Computed values

| Compound | Symmetry | Theory | Remark | Energy of mixing from Zn3In2Se6 and Mg3In2Se6 in the R3 structure [meV/atom] |
|---|---|---|---|---|
| Mg2ZnIn2Se6 | No. 1 | LDA+U | doubtful: it includes the strain energy of another functional's geometry | 0.282 |